Within PET-OMat-S (machine-learned potential), the neutral germanium vacancy (V(Ge)) in trigonal LaZrNi2Ge2 [P-3m1] (24-atom cell, from the pure elements) is found to have a defect formation enthalpy ΔHf of 2.77 eV. A neutral Y vacancy (site 3 of 3) in Y2Se3 [C2/m] (30-atom cell, Y-rich) was studied in r²SCAN, where its defect formation enthalpy ΔHf equals 8.12 eV. Within r²SCAN, the neutral barium vacancy (V(Ba)) in tetragonal Ba2Au5Ge3 [P-4m2] (30-atom cell, from the pure elements) is found to have a defect formation enthalpy ΔHf of 3.99 eV. Within r2SCAN+rVV10, a neutral O interstitial in SrAl2S4 [Cccm] (28-atom cell, from the pure elements) is found to have a defect formation enthalpy ΔHf of -1.05 eV.